1. BiNi2In4Ag2Sb3 [C2]: r²SCAN density of states N(E) averaged over approximately EF ± 0.4 eV 0.440 states/eV per atom